First-principles data

HfTiO<sub>4</sub> (space group P2<sub>1</sub>), neutral Hf-on-Ti antisite defect, 24-atom supercell, elemental reference states by SevenNet-l3i5 (machine-learned potential) → E<sub>form</sub> -1.67 eV
TiVO<sub>3</sub> (space group R32), neutral Ti-on-vanadium antisite defect, 40-atom supercell, elemental reference states by MS0 (remark: not the ground state; doubtful: it includes the strain energy of another functional's geometry) → E<sub>form</sub> -0.81 eV
Hf<sub>2</sub>Ni<sub>3</sub>CuAl<sub>2</sub> (space group P3m1), neutral Al-on-Ni antisite defect (next to 3 Al, 4 Hf and 4 Ni), 32-atom supercell, elemental reference states by PBEsol → E<sub>form</sub> 0.68 eV
GaAl<sub>5</sub>As<sub>6</sub> (space group Pmm2), neutral H at an interstitial site, 24-atom supercell, elemental reference states by PET-OMAD-S (machine-learned potential) → E<sub>form</sub> 1.25 eV
Te<sub>2</sub>As<sub>2</sub>Se, neutral Te-on-Se antisite defect in a sheet, 60-atom supercell, elemental reference states by r2SCAN → E<sub>form</sub> 0.41 eV
SrPdZnGe<sub>2</sub> (space group I-4m2), neutral Sr self-interstitial, 25-atom supercell, elemental reference states by SevenNet-l3i5 (machine-learned potential) → E<sub>form</sub> 2.21 eV
NbW<sub>2</sub>MoS<sub>8</sub> (space group Pmm2), neutral Nb self-interstitial, 24-atom supercell, elemental reference states by SevenNet-0 (machine-learned potential) (remark: doubtful: it includes the strain energy of another functional's geometry) → E<sub>form</sub> 0.09 eV
Ta<sub>2</sub>CS<sub>2</sub>, neutral S vacancy in a sheet, 35-atom supercell, elemental reference states by r2SCAN → E<sub>form</sub> 2.33 eV